Computed values

When wurtzite GaN alloyed with Mg and W at 12.5% and 4.17% of the cation sites, respectively (stress-free, one quasi-random Ga40Mg6W2N48 cell) is calculated with PBEsol (remark: not checked against measurements), the kt² is 2.5 %.